{"compound": "orthorhombic Sn₃S", "space_group": "Pmm2", "method": "WC", "reflectance at 589 nm [%]": 59.14, "refractive index at 589 nm": 3.017, "extinction coefficient at 589 nm": 3.660, "refractive index at 193 nm": 0.874, "extinction coefficient at 193 nm": 2.036}
{"compound": "orthorhombic Au₆InSn", "space_group": "Cmmm", "system": "shear strain of +0.75% between the [100] and [010] directions", "method": "rSCAN", "reflectance at 589 nm [%]": 74.15, "refractive index at 589 nm": 1.695, "extinction coefficient at 589 nm": 4.355, "refractive index at 193 nm": 1.180, "extinction coefficient at 193 nm": 1.761}
{"compound": "Pt4NiCu5", "space_group": "P4/mmm", "system": "-1% biaxial strain in the (001) plane", "method": "r2SCAN", "reflectance at 589 nm [%]": 66.66, "refractive index at 589 nm": 2.065, "extinction coefficient at 589 nm": 3.922, "refractive index at 193 nm": 1.337, "extinction coefficient at 193 nm": 1.695}
{"compound": "AuHg2InS4", "space_group": "Cm", "method": "PBEsol", "reflectance at 589 nm [%]": 28.21, "refractive index at 589 nm": 3.095, "extinction coefficient at 589 nm": 0.690, "refractive index at 193 nm": 2.093, "extinction coefficient at 193 nm": 1.749}
{"compound": "tetragonal ZrHf₂Al₄", "space_group": "I4/mmm", "method": "AM05", "reflectance at 589 nm [%]": 50.61, "refractive index at 589 nm": 3.391, "extinction coefficient at 589 nm": 2.860, "refractive index at 193 nm": 1.449, "extinction coefficient at 193 nm": 2.648}
{"compound": "Ti2PSb", "space_group": "P63/mmc", "system": "+2% uniaxial strain along [11-20], other dimensions held", "method": "MVS", "reflectance at 589 nm [%]": 42.85, "refractive index at 589 nm": 3.105, "extinction coefficient at 589 nm": 2.209, "refractive index at 193 nm": 1.893, "extinction coefficient at 193 nm": 2.033}
{"compound": "Ag2HgSnS3Se", "space_group": "Pm", "method": "r2SCAN", "reflectance at 589 nm [%]": 21.52, "extinction coefficient at 589 nm": 0.603, "refractive index at 193 nm": 2.019, "extinction coefficient at 193 nm": 1.636}
{"compound": "monoclinic Cu₂SiSe₃", "space_group": "Cm", "system": "Cm configuration, 50% heteroatomic pairs", "method": "v2-sregTM", "reflectance at 589 nm [%]": 32.72, "refractive index at 589 nm": 3.311, "extinction coefficient at 589 nm": 1.049, "refractive index at 193 nm": 1.985, "extinction coefficient at 193 nm": 2.056}
{"compound": "tetragonal AuCu₂GaS₄", "space_group": "I4̄2m", "system": "(001) in-plane biaxial strain of -2%", "method": "PBEsol", "reflectance at 589 nm [%]": 4.556, "refractive index at 589 nm": 1.461, "extinction coefficient at 589 nm": 0.258, "refractive index at 193 nm": 2.192, "extinction coefficient at 193 nm": 1.587}
{"compound": "AuAg2Te2", "space_group": "C2/m", "system": "+2.4% biaxial strain in the (010) plane, other dimensions held", "method": "PBEsol", "reflectance at 589 nm [%]": 50.39, "refractive index at 589 nm": 2.872, "extinction coefficient at 589 nm": 2.857, "refractive index at 193 nm": 1.253, "extinction coefficient at 193 nm": 1.720}
{"compound": "tetragonal Ba₂BiPbS₆", "space_group": "P4/mmm", "method": "PBEsol", "reflectance at 589 nm [%]": 23.86, "refractive index at 589 nm": 2.449, "extinction coefficient at 589 nm": 0.985, "refractive index at 193 nm": 1.341, "extinction coefficient at 193 nm": 1.397}
{"compound": "monoclinic MgAu₂SiS₂TeSe", "space_group": "Cc", "method": "PBEsol", "reflectance at 589 nm [%]": 25.71, "refractive index at 589 nm": 2.715, "extinction coefficient at 589 nm": 0.904, "refractive index at 193 nm": 1.618, "extinction coefficient at 193 nm": 2.011}
{"compound": "cubic Ba₂AsTaO₆", "space_group": "Fm3̄m", "method": "HSE06+BSE", "reflectance at 589 nm [%]": 19.81, "refractive index at 589 nm": 2.604}
{"compound": "hexagonal CsRbLa₂O₄", "space_group": "P6̄m2", "method": "HSE06+BSE", "reflectance at 589 nm [%]": 11.95, "refractive index at 589 nm": 2.057}
{"compound": "trigonal NiAg₂Cu₃Sn₆", "space_group": "P3m1", "method": "r2SCAN", "reflectance at 589 nm [%]": 72.57, "refractive index at 589 nm": 2.389, "extinction coefficient at 589 nm": 4.832, "refractive index at 193 nm": 0.854, "extinction coefficient at 193 nm": 1.938}
{"compound": "orthorhombic Ga₃B₃N₄As₂", "space_group": "Amm2", "method": "rev-vdW-DF2", "reflectance at 589 nm [%]": 27.77, "refractive index at 589 nm": 3.189, "extinction coefficient at 589 nm": 0.338, "refractive index at 193 nm": 1.889, "extinction coefficient at 193 nm": 1.802}
{"compound": "InB3NP3", "space_group": "Pm", "system": "at 3 GPa", "method": "SOGGA", "reflectance at 589 nm [%]": 39.82, "refractive index at 193 nm": 1.560, "extinction coefficient at 193 nm": 2.336}
{"compound": "D022 VAl₃", "system": "shear strain of +1.2% between the [100] and [001] directions", "method": "r²SCAN-L", "reflectance at 589 nm [%]": 55.79, "refractive index at 589 nm": 5.326, "extinction coefficient at 589 nm": 2.858, "refractive index at 193 nm": 0.941, "extinction coefficient at 193 nm": 3.129}
{"compound": "tetragonal BaMg₂Ag₄", "space_group": "I4/mmm", "method": "r2SCAN", "reflectance at 589 nm [%]": 72.56, "refractive index at 589 nm": 1.394, "extinction coefficient at 589 nm": 3.820, "refractive index at 193 nm": 0.893, "extinction coefficient at 193 nm": 1.280}
{"compound": "Ag3PO4", "space_group": "P-43n", "system": "+1.5% biaxial strain in the (001) plane", "experiment": "unstrained Ag3PO4 (cubic H2_1, P-43n): refractive index 1.975 (at 589 nm)", "method": "PBE0", "reflectance at 589 nm [%]": 9.137, "refractive index at 589 nm": 1.867, "extinction coefficient at 589 nm": 0.000, "refractive index at 193 nm": 2.195, "extinction coefficient at 193 nm": 0.281}
{"compound": "hexagonal Zr₆GaSi", "space_group": "P6̄m2", "method": "r2SCAN", "reflectance at 589 nm [%]": 56.23, "refractive index at 589 nm": 3.446, "extinction coefficient at 589 nm": 3.424, "refractive index at 193 nm": 1.674, "extinction coefficient at 193 nm": 2.559}
{"compound": "orthorhombic ordered Mg₀.₅Cd₀.₅B₂", "space_group": "Fmmm", "method": "r2SCAN", "reflectance at 589 nm [%]": 64.63, "refractive index at 589 nm": 1.207, "extinction coefficient at 589 nm": 2.963, "refractive index at 193 nm": 2.623, "extinction coefficient at 193 nm": 1.028}
{"compound": "monoclinic HfCrIr₂", "space_group": "P2/m", "method": "PBEsol", "reflectance at 589 nm [%]": 60.47, "refractive index at 589 nm": 4.760, "extinction coefficient at 589 nm": 3.871, "refractive index at 193 nm": 1.606, "extinction coefficient at 193 nm": 2.544}
{"compound": "tetragonal ZrTi₂V", "space_group": "P4/mmm", "method": "PBEsol", "reflectance at 589 nm [%]": 52.65, "refractive index at 589 nm": 2.946, "extinction coefficient at 589 nm": 3.052, "refractive index at 193 nm": 0.908, "extinction coefficient at 193 nm": 2.038}
{"compound": "NbPt", "space_group": "Pm-3m", "method": "r²SCAN+rVV10", "reflectance at 589 nm [%]": 70.58, "refractive index at 589 nm": 1.135, "extinction coefficient at 589 nm": 3.297, "refractive index at 193 nm": 1.705, "extinction coefficient at 193 nm": 2.558}
{"compound": "cubic PdIn", "space_group": "Pm3̄m", "system": "(110) in-plane biaxial strain of +1.2%", "method": "r2SCAN", "reflectance at 589 nm [%]": 45.66, "refractive index at 589 nm": 1.795, "extinction coefficient at 589 nm": 2.324, "refractive index at 193 nm": 1.581, "extinction coefficient at 193 nm": 2.202}
{"compound": "trigonal Hf₂Pd₃Si₄", "space_group": "P3̄m1", "system": "constrained to the Hf₂Ni₃Si₄ lattice", "method": "r2SCAN", "reflectance at 589 nm [%]": 41.47, "refractive index at 589 nm": 2.965, "extinction coefficient at 589 nm": 2.131, "refractive index at 193 nm": 1.671, "extinction coefficient at 193 nm": 2.069}
{"compound": "tetragonal SnCd₃SSe₃", "space_group": "I4mm", "method": "r2SCAN", "reflectance at 589 nm [%]": 39.70, "refractive index at 589 nm": 3.478, "extinction coefficient at 589 nm": 1.737, "refractive index at 193 nm": 1.341, "extinction coefficient at 193 nm": 1.833}
{"compound": "TaRu", "space_group": "P4/mmm", "method": "WC", "reflectance at 589 nm [%]": 52.59, "refractive index at 589 nm": 4.330, "extinction coefficient at 589 nm": 2.849, "refractive index at 193 nm": 1.227, "extinction coefficient at 193 nm": 3.146}
{"compound": "monoclinic Hg₂Cu₂S₃Te", "space_group": "Cm", "method": "PBEsol", "reflectance at 589 nm [%]": 15.69, "refractive index at 589 nm": 2.113, "extinction coefficient at 589 nm": 0.579, "refractive index at 193 nm": 1.963, "extinction coefficient at 193 nm": 1.658}
{"compound": "rhombohedral FeTlO₃", "space_group": "R3̄", "system": "shear strain of +2.25% between the [11̄00] and [112̄0] directions", "method": "PBEsol", "reflectance at 589 nm [%]": 35.30, "refractive index at 589 nm": 2.576, "extinction coefficient at 589 nm": 1.772, "refractive index at 193 nm": 1.484}
{"compound": "monoclinic VNi₂Si", "space_group": "P2₁/m", "system": "at 5 GPa", "method": "r2SCAN", "reflectance at 589 nm [%]": 57.76, "refractive index at 589 nm": 3.602, "extinction coefficient at 589 nm": 3.596, "refractive index at 193 nm": 1.792, "extinction coefficient at 193 nm": 1.987}